First-principles data

formula	symmetry	system	theory	remark	reciprocal of the direction-averaged inverse hole effective mass [m_0]
AuTlCl4	C2/m	on the lattice of AuTlBr4	r2SCAN+rVV10	doubtful	2.092